r2SCAN+rVV10 on rescaled r2SCAN geometries run on Al3Ti (#139), C diffusing interstitially (remark: not checked against measurements) finished: migration energy E_m within the (001) plane excluding ZPE = 2.21 eV, E_m in the (001) plane (incl. r2SCAN ZPE) = 2.16 eV